DFT results

hydroxyl-covered wurtzite-type ZnO(0001) bearing 5.6 bridge-bonded OH groups per square nanometer, surface Zn atom (bonded to 3 O, and to N of the adsorbate; 1.2 Å below the adsorbate-free surface's top heavy atom; one of 2 alike) beside the adsorbed product of the step O-H* + Hf(NMe2)4 → O-Hf(NMe2)3* + HNMe2, surface concentration Γ = 0.92 nm⁻² / PBEsol ΔSCF on r2SCAN+rVV10 geometries (remark: its lab check passed, but had no case like this; the slab has an unscreened polarization field; the slab's own field lowers the top's lines by roughly 0.2 eV against the substrate's; the product may have lower forms) / Zn 2p3/2 binding energy shift relative to the substrate peak 0.03 eV